A neutral boron self-interstitial (Bᵢ) in GaBSb₂ (P4̄m2) (32-atom cell, from the pure elements) was studied in PBEsol, where its E_form equals 2.17 eV.

Neutral germanium on the tin site (Ge_Sn) in SnGe₆Si (P3m1) (32-atom cell, from the pure elements) was studied in LDA, where its E_form equals -0.21 eV.

A neutral Zr vacancy (next to 2 C and 4 N) in Zr2CN (P4/mmm) (32-atom cell, from the pure elements) was studied in PET-OMAD-S (machine-learned potential), where its E_form equals 5.44 eV.

Within MACE-MPA-0 (machine-learned potential), neutral selenium on the sulfur site (Se_S) in SnSSe (P3̄m1) (24-atom cell, from the pure elements) (remark: doubtful: it includes the strain energy of another functional's geometry) is found to have an E_form of 0.10 eV.